First-principles data

At the DFT (r2SCAN) level, ScS in P63/mmc, #194 shows a unit cell dimension a of 3.642 Å, a cell parameter along the c axis of 12.37 Å, a density of 3.601 g cm⁻³, an average nearest-neighbor distance of 2.579 Å and a shortest interatomic contact of 2.546 Å. Experimentally, ScS (Fm-3m) has a density of 3.66 g/cm³ (x-ray). According to DFT (PBEsol), a (11-20)-oriented surface of MnCu3Al6 in P3m1, #156 (4.1 Å thick) has a surface energy σ of 1.4 J m-2. According to DFT (r2SCAN), the (11-20) surface of Y2PTe in R-3m (6.1 Å film) has a surface energy σ of 1.2 J m-2. According to HISS, As substituting for Si in Mn5Si3-type Zr5Si3 in P63/mcm (1 in 12) has an electronic density of states near the Fermi level (within about 0.4 eV) of 0.370 states/eV per atom.